WCrB8 [C2/m]; PET-OMat-S (machine-learned potential) (remark: without LO-TO splitting); highest optical phonon frequency at Γ: 856 cm^-1
antiperovskite Mn3ZnC [Pm-3m], spins alternating (111) planes; DFT (PBE); ρ: 7.104 g/cm3; mean NN distance: 2.073 Å
Na3PO4 [I-42m]; r2SCAN meta-GGA (remark: doubtful); orientationally averaged effective hole mass (harmonic average): 7.332 mₑ
ScIn2GaO6 [R3], -0.75% biaxial strain in the (0001) plane; DFT (PBE) (remark: doubtful); orientationally averaged effective hole mass (harmonic average): 1.686 mₑ